Computed values

Task: estimate the HSE06 result for monoclinic Ba3Mg2Al7 (C2/m).
Answer: density of states N(E) averaged over approximately EF ± 0.4 eV 0.377 states/eV per atom